DFT results

| crystal | symmetry | case | method | remark | result |
|---|---|---|---|---|---|
| ordered CdSn₀.₅Si₀.₅As₂ | I-42m, No. 121 | valence-band holes | HSE06+SOC | - | Seebeck coefficient at 600 K and a carrier concentration of 1e+18 cm⁻³ -60 μV/K; Seebeck coefficient at 600 K and a carrier concentration of 1e+19 cm⁻³ 253 μV/K; Seebeck coefficient at 600 K and a carrier concentration of 1e+20 cm⁻³ 213 μV/K; Seebeck coefficient at 600 K and a carrier concentration of 1e+21 cm⁻³ 94 μV/K |
| BiOI monolayer/ZrTe₂ | - | - | r2SCAN+rVV10 with HSE06 band edges | this method failed a lab check: a barrier's change between two contacts, against spectra | electron barrier height 0.094 eV |
| fergusonite LuNbO4 | C2/c | Ti on Nb's site, in the growth that favours it most | r2SCAN with HSE06 band edges | - | defect formation enthalpy with the Fermi energy at midgap -0.01 eV |
| AuRbPo₂ | P4/mbm, No. 127 | - | r2SCAN+rVV10 shifted to the HSE06 gap | - | α_direct at λ = 589 nm 46 per μm |
| BeTe(110)–AuSn interface | - | - | DFT (r2SCAN) | - | interfacial energy 0.71 J/m^2 |
| Ga₃IrSc₃Ge₂ | P-62m, No. 189 | - | DFT (r2SCAN) | - | absolute value of the nuclear quadrupole coupling constant of iridium 81.4 MHz; highest zero-field quadrupole resonance frequency of the Ir nuclei 40.7 MHz |
| ZrIrSi | P-62m | - | DFT (r2SCAN) | - | zirconium electric field gradient (EFG) asymmetry parameter 0.21; zz component of the Ir electric-field-gradient tensor in its principal axis system -5.32 ×10²¹ V/m²; iridium electric field gradient (EFG) asymmetry parameter 0.30 |
| cubic Cu₃NbS₄(100) with a cubic LaSn₃(100) overlayer | - | - | r2SCAN+rVV10 | - | interface dipole potential -1.31 eV |
| AuMgBa₂ | Amm2, No. 38 | - | DFT (r2SCAN) | - | zz component of the Au electric-field-gradient tensor in its principal axis system 12.1 ×10²¹ V/m²; gold electric field gradient (EFG) asymmetry parameter 0.82 |
| AuIrSr₃ | C2/m, No. 12 | - | DFT (r2SCAN) | - | zz component of the Ir electric-field-gradient tensor in its principal axis system 5.72 ×10²¹ V/m²; iridium electric field gradient (EFG) asymmetry parameter 0.76; absolute value of the nuclear quadrupole coupling constant of iridium 113 MHz; highest zero-field quadrupole resonance frequency of the Ir nuclei 61.7 MHz; zz component of the Au electric-field-gradient tensor in its principal axis system 14.1 ×10²¹ V/m²; gold electric field gradient (EFG) asymmetry parameter 0.81 |
| monoclinic Mo₂HfO₈ | C2/c, No. 15 | Nb-on-Hf substitution, under the most favorable growth conditions for the defect | r2SCAN with HSE06 band edges | further charges may be stable | defect formation enthalpy with the Fermi energy at midgap -0.13 eV |
| Bi₃Mg₃La | R-3, No. 148 | Bi vacancy | DD-RSH-CAM | further charges may be stable | ε(+1/0) − E_v 0.73 eV; E_c − ε(+1/0) 0.20 eV |
| alpha-Cu₂As₂O₇ | - | T = 300 K | DFT (r2SCAN) | - | phonon thermal conductivity along the a axis 1.8 W/m·K; κ_L,b 2.7 W/m·K; κ_L along c 2.3 W/m·K |
| Na₂NiAsO₇C | P2₁/m, No. 11 | - | r2SCAN+U shifted to the HSE06 gap | - | real part of the complex refractive index at 589 nm 1.81 |
| ScMnSe₃ | R-3, No. 148 | - | r2SCAN+SOC | - | m_orb(Mn) for M ∥ c 0.020 μ_B; m_orb(Se) for M ∥ c 0.014 μ_B; manganese orbital moment m_orb for S ∥ a 0.022 μ_B; selenium orbital moment m_orb for S ∥ a 0.015 μ_B |
| Ga₄Au₂Y₃ | C2/m, No. 12 | - | DFT (r2SCAN) | - | zz component of the Au electric-field-gradient tensor in its principal axis system 37.2 ×10²¹ V/m²; gold electric field gradient (EFG) asymmetry parameter 0.18; absolute value of the nuclear quadrupole coupling constant of gold 492 MHz; highest zero-field quadrupole resonance frequency of the Au nuclei 247 MHz |